Simulation summary

When the (N(O)–Ca(Hf)) defect complex in monoclinic HfO2 (charge -2, spin 1/2, on the O site with 4 Hf at a mean 2.20 Å, about C1 symmetry, nucleus: Hf with 6 O at 2.08 to 2.24 Å and 1 N at 2.19 Å, 2.19 Å from the atom with the most spin) is calculated with PBEsol on HSE06 geometries, the net unpaired spin inside the atomic Voronoi polyhedron is -0.006 electrons.

When the elementary step RhH(CO)4* → Rh(CO)4* + H* on H-covered Rh(111) with 9.9 preadsorbed H atoms per nm² (1.01 nm² cell) is calculated with rev-vdW-DF2, the Rh-H bond length in the transition state (breaking bond) is 2.14 angstrom, the ν_imag of the transition state (magnitude, slab frozen) is 432 cm^-1, the net adsorbate charge at the transition state from Bader analysis is -0.37 e and the change in forward activation energy on including zero-point energy is -0.04 eV.

When C on As's site with added H near the interface of Al2O3 on As-terminated In0.5Ga0.5As(001) (3.8 Å into the In0.5Ga0.5As from interface 1, the upper As-terminated (001) face of In0.5Ga0.5As against Al2O3) is calculated with DFT-HSE06 (remark: one site in one model; one charge is only metastable; this method missed its lab check), the ε(0/-1) − E_VBM, In0.5Ga0.5As is 1.12 eV, the ε(0/-2) − E_VBM, In0.5Ga0.5As is 1.00 eV and the ε(-1/-2) − E_VBM, In0.5Ga0.5As is 0.88 eV.

When the Cd(Y) defect in YAG (Al5Y3O12) in Ia-3d is calculated with DFT-r2SCAN, the QTAIM charge of the Cd atom with the defect in the -1 charge state is 1.34 e.